Calculated properties

Q: What does PBEsol + a Boltzmann-Landauer line model give for a polycrystalline fcc iridium wire with 1 nm of insulating liner (trench twice as deep as wide, 295 K, diffuse walls, no grain boundaries) (remark: not checked against measurements; some of the line model's inputs missed their lab checks)?
A: The resistance per length, 12 nm wide trench is 293 Ω/μm.